Ag_i in amorphous InGaZnO₄, charge state q = +2, lowest-energy site per supercell, averaged over supercells
functional: DFT (r2SCAN)
remark: this method missed its lab check; a learned potential made the glass
shortest Ag–X distance (X = any atom): 2.10 Å

Ag_i in amorphous Si₃N₄, charge state q = -1, lowest-energy site per supercell, averaged over supercells
functional: DFT (r2SCAN)
remark: this method missed its lab check; a learned potential made the glass; the guest binds to a flaw of the glass in some cells
shortest Ag–X distance (X = any atom): 2.20 Å

extra Ag atom in phosphosilicate glass with one P to eight Si, charge state q = +1, lowest-energy site per supercell, averaged over supercells
functional: DFT (r2SCAN)
remark: this method missed its lab check; the glass is a bond-switching model
shortest Ag–X distance (X = any atom): 2.23 Å